{"compound": "α-quartz silicon(IV) oxide", "space_group": "No. 154", "system": "Al(Si)–H(i) center, charge +1, spin 1/2, about C1 symmetry, nucleus: O with 1 Si at 1.61 Å and 1 Al at 1.69 Å, 2.65 Å from the atom with the most spin", "method": "r²SCAN on HSE06 geometries", "remark": "HSE06, which gave the structure, may spread the hole too far", "eQV_zz/h at the ¹⁷O nucleus [MHz]": 4.49, "∫(ρ↑ − ρ↓) dV over the atom's Voronoi cell [electrons]": 0.226}
{"compound": "alpha-Al2O3", "space_group": "R-3c", "system": "C on Al's site next to a vacancy of Al, charge +3, spin 5/2, about C1 symmetry, nucleus: O with 4 Al at 1.87 to 1.98 Å, 4.9 Å from the atom with the most spin, mean of 2 alike", "method": "r²SCAN on HSE06 geometries", "eQV_zz/h at the ¹⁷O nucleus [MHz]": 3.08, "∫(ρ↑ − ρ↓) dV over the atom's Voronoi cell [electrons]": 0.151}
{"compound": "monoclinic hafnium(IV) oxide", "space_group": "No. 14", "system": "Al(Hf)–H(i) center, charge -1, spin 1/2, about C1 symmetry, nucleus: O with 4 Hf at 2.12 to 2.28 Å, 2.16 Å from the atom with the most spin", "method": "HSE06", "remark": "this charge is never the stable one; the sign means little, as η is near 1", "eQV_zz/h at the ¹⁷O nucleus [MHz]": -0.43, "electric field gradient asymmetry parameter": 0.99}
{"compound": "ordered Hf0.5Zr0.5O2", "space_group": "No. 7", "system": "V(Hf)–V(O) center, polar orthorhombic phase, Hf and Zr in alternate (001) planes, charge -1, spin 1/2, on the O site with 2 Hf and 1 Zr at a mean 2.11 Å, about C1 symmetry, nucleus: O with 2 Zr at 2.10 Å, 1 O at 2.22 Å and 1 Hf at 2.70 Å, with the most spin", "method": "r²SCAN on HSE06 geometries", "remark": "this charge is never the stable one", "eQV_zz/h at the ¹⁷O nucleus [MHz]": -10.1, "∫(ρ↑ − ρ↓) dV over the atom's Voronoi cell [electrons]": 0.640}